Calculated properties

Crystal & Space group & Theory & Result \\
\hline
ordered SrHf$_{0.25}$Ti$_{0.75}$O$_{3}$ & I4mm & HSE06 & calculated band gap 3.74 eV \\
YSc$_{2}$N$_{3}$ & P$\bar{3}$m1 & r2SCAN & lattice thermal conductivity along a at 300 K by the Boltzmann equation in r2SCAN 16.39 W/(m K); lattice thermal conductivity along b at 300 K by the Boltzmann equation in r2SCAN 16.39 W/(m K); lattice thermal conductivity along c at 300 K by the Boltzmann equation in r2SCAN 14.87 W/(m K); free path beyond which half of the heat is carried at 300 K by the Boltzmann equation in r2SCAN 39.8 nm; mean lattice thermal conductivity with one isotope of each element at 300 K by the Boltzmann equation in r2SCAN 15.89 W/(m K); share of the heat-carrying phonons' scattering that is by four-phonon collisions at 300 K by the Boltzmann equation in r2SCAN 5.5 % \\